Task: estimate the DFT-PBEsol result for the strontium palladium silicide SrPd4Si4 in I4/m, #87.
Answer: DOS within ~0.2 eV of E_F 0.226 states/eV per atom, modulus of rigidity (Hill average) 41.85 GPa, aggregate Young's modulus Y (VRH) 112.5 GPa, elastic constant C11 161.9 GPa, elastic constant C12 116.9 GPa and elastic constant C13 62.68 GPa

Task: estimate the MACE-MPA-0 (machine-learned potential) result for phosphorus at the selenium position in palladium selenide Pd3Se2 in R3, #146 (1 in 14).
Answer: substitution energy -0.57 eV

Q: What does DFT (r2SCAN) give for a neutral germanium vacancy (site 6 of 9) in Ge9Si7 in Pmm2, #25 (32-atom cell, Ge-rich) (remark: doubtful: a label or description may not fit the structure that was computed)?
A: The defect formation enthalpy ΔH_f is 2.87 eV.

Task: estimate the OFR2 result for the Au-Ag-In compound Au2AgIn2 in Pmmn, #59.
Answer: DOS within ~0.2 eV of E_F 0.328 states/eV per atom

Q: What does r²SCAN+D3(BJ)-ATM+SOC give for the (10-10) facet of Ta-Ir-Al compound Ta2IrAl3 in P63/mmc, #194 (8.9 Å film) (remark: doubtful: it includes the strain energy of another functional's geometry)?
A: The E_surf is 2.25 J/m².

Q: What does DFT (r2SCAN) give for Ti3Rh6Sn2Ge in Immm?
A: The calculated density is 9.849 g cm⁻³, the mean nearest-neighbour distance is 2.649 Å, the a is 4.093 Å, the b-axis length is 7.172 Å, the cell parameter along the c axis is 12.30 Å and the average distance from Sn to its 12 nearest neighbors is 2.819 Å.

Q: What does hybrid DFT (HSE06) give for strontium at the calcium position in calcium orthostannate in Pbam, #55 (1 in 8) (remark: doubtful: it includes the strain energy of another functional's geometry)?
A: The substitution energy is 0.58 eV.

Task: estimate the DFT (r2SCAN) result for Ga3InP3Sb in Pm, #6.
Answer: a 7.030 Å, b-axis length 4.060 Å and cell parameter along the c axis 7.051 Å